GaSc2Al2N5 (C2) was studied in optPBE-vdW, where its E_mix (ref. GaAl4N5 and GaSc4N5, both I-4) equals 43.72 meV atom⁻¹.